{"compound": "H-passivated Si(110) surface with one H bonded to each top-layer Si", "system": "band of the Si-H stretch of SiH bonded to three Si (4 modes per cell) at the reacting site after the step Si-H* + MoO2Cl2 → Si-MoO2Cl* + HCl, 1.3 nm² cell", "method": "rev-vdW-DF2", "remark": "the product may have lower forms", "ω_harm (intensity-weighted mean) [1/cm]": 2094}
{"compound": "β-Si3N4(0001) with 6.0 NH2 and 6.0 NH per nm²", "system": "band of the antisymmetric N-H stretch of NH2 bonded to Mo (one mode per cell) at the reacting site after the step N-MoCl4* + NH3 → N-MoCl3(NH2)* + HCl (earlier: MoCl5 binds at N-H and loses Cl as HCl; one surface proton had also moved), 1.5 nm² cell", "method": "PBEsol", "remark": "such values missed their lab check in r2SCAN+rVV10; the product may have lower forms", "band position (harmonic approximation) [1/cm]": 3488}
{"compound": "alpha-cristobalite SiO2 (101) surface carrying 4.9 × 10¹⁴ single silanols/cm²", "system": "band of the O-H stretch of weakly hydrogen-bonded OH bonded to Si (one mode per cell) at the reacting site before the step O-H* + InMe3 → O-InMe2* + CH4, 1.6 nm² cell", "method": "rev-vdW-DF2", "remark": "such values missed their lab check in r2SCAN+rVV10", "band position (harmonic approximation) [1/cm]": 3540}
{"compound": "corundum (Al2O3)", "system": "complex formed by a C-for-Al substitution and a native O interstitial, charge -1, C1 symmetry, local vibrational mode: the highest of 3, shared by the defect's O and C", "method": "HSE06 at r2SCAN's lattice", "remark": "its lab check passed, but had no case like this", "harmonic wavenumber ν̃ [1/cm]": 2061}
{"compound": "gaseous PBr3⁻", "system": "doublet, anion of: phosphorus tribromide", "method": "ωB97X-D3(BJ)", "harmonic frequency 1 of 6 (lowest to highest) [1/cm]": 42, "harmonic frequency 2 of 6 (lowest to highest) [1/cm]": 98, "harmonic frequency 3 of 6 (lowest to highest) [1/cm]": 103, "harmonic frequency 4 of 6 (lowest to highest) [1/cm]": 175, "harmonic frequency 5 of 6 (lowest to highest) [1/cm]": 199, "harmonic frequency 6 of 6 (lowest to highest) [1/cm]": 407}
{"compound": "AlN", "system": "complex formed by a Hf-for-Al substitution and a native N interstitial, charge -2, Cs symmetry, local vibrational mode: the 3rd highest of 3, mostly of atoms other than the defect's N", "method": "PBEsol at r2SCAN's lattice", "ω_harm (72-site cell, 1 k-point) [1/cm]": 995}
{"compound": "monoclinic HfO2", "system": "complex formed by a Sn-for-Hf substitution and a native O interstitial, charge +2, C1 symmetry, local vibrational mode: the only one", "method": "HSE06 at r2SCAN's lattice", "remark": "its lab check passed, but had no case like this; may lie within the host's longitudinal optical band", "harmonic wavenumber ν̃ [1/cm]": 960}
{"compound": "Ru(0001) (clean)", "system": "band of the rock of CH3 bonded to Ru and Si (mixed with the rock of CH3 bonded to Si; the 3rd highest in wavenumber of 3 such; 3 modes per cell) at the reacting site before the step Cl* + SiMe3* → SiMe3Cl (earlier: SiMe3Cl dissociates at its bond to Cl), 1.0 nm² cell", "method": "PBEsol", "remark": "such values missed their lab check in r2SCAN+rVV10", "ω_harm (intensity-weighted mean) [1/cm]": 678}